DFT-PBEsol gives marcasite-type NiSb2 (-1.2% biaxial strain in the (001) plane) a density of states within about 0.2 eV of the Fermi energy of 0.422 states/eV per atom.
DFT-PBE gives MnFe2Co2 (Fmmm) (-2% biaxial strain in the (001) plane) a density of states within about 0.2 eV of the Fermi energy of 1.338 states/eV per atom, a spin polarisation near the Fermi level of -16.32 %, a largest atomic spin magnetic moment of 2.262 μ_B, a strain energy E_s of 11.56 meV per atom and a mean in-plane normal stress in the tension-positive convention of -8.674 GPa.